r2SCAN meta-GGA gives In2O3 (cubic, Ia-3) with a substitutional Mo content of 9.5×10²⁰/cm³ (3.12% of In lattice sites) (periodic array of neutral dopants, site beside 6 O, at the undoped r2SCAN lattice, lowest competing form, moved to the site beside 6 O, site symmetry 2) (remark: not checked against measurements) an energy relative to the preferred form with site symmetry -3 of 0.03 eV, a mean nearest-neighbor distance of Mo of 2.067 Å, a shortest nearest-neighbor distance of Mo of 2.014 Å, a longest nearest-neighbor distance of Mo of 2.170 Å, a displacement of Mo from the lattice site of 0.03 Å and a magnetic moment per dopant of 2.05 μB.